First-principles data

Task: estimate the r2SCAN meta-GGA result for D019 Co₃W.
Answer: density of states within about 0.2 eV of the Fermi energy 0.587 states/eV per atom, spin polarization around the Fermi energy 19.04 % and largest local spin magnetic moment μ_spin 0.744 μ_B